Calculated properties

a-SiO$_2$ with OH coverage of 4.1 nm⁻², C atom (in C9H24HfN3; bonded to 2 H, N and C; one of 3 alike) of the adsorbed product of the step O-H* + Hf(NEtMe)4 → O-Hf(NEtMe)3* + HNEtMe, at a coverage of 0.69/nm² | r²SCAN+rVV10 (remark: one small patch, and a learned potential made the glass; the surface is metastable, as it has a lower form; the product may have lower forms) | r(C-H): 1.10 angstrom | r(C-N): 1.46 angstrom | C–C bond length: 1.52 angstrom | height z (z = 0 at the top heavy atom of the adsorbate-free surface): 2.4 angstrom